Simulation summary

- amorphous InGaZnO4, O atom (bonded to 3 In and 1 Zn; 3.87 Å from the defect) at interstitial H (charge -1; as H on metal; nearest metals Zn at 1.7 Å, In at 1.8 Å, Zn at 2.8 Å, In at 2.8 Å and Ga at 2.9 Å): LAK on r2SCAN geometries (remark: such values missed their lab check; a learned potential made the glass; usually not the lowest form at this charge) oxygen-17 quadrupolar coupling C_Q 3.10 MHz